Simulation summary

bare amorphous Al2O3, reaction Ru(EtCp)2 → Ru(EtCp)* + EtCp* (Ru(EtCp)2 = bis(ethylcyclopentadienyl)ruthenium) at a full inhibitor layer of aniline (bound by aniline → C6H6N* + H*; 2.7 per nm²), less one molecule per cell,, 1.11 nm² cell, gas at 10 Pa
functional: transition-state theory on r²SCAN+rVV10
remark: not checked against measurements; an unconfirmed saddle; crowded by its periodic images; one patch of a glass that a learned potential made; with estimated vibrations
log₁₀ of the Arrhenius prefactor for the surface reaction starting from the adsorbed state, in s⁻¹, at 250 °C: 13.6
base-10 logarithm of the unimolecular rate constant from the adsorbed state in s⁻¹ at 250 °C: -26.9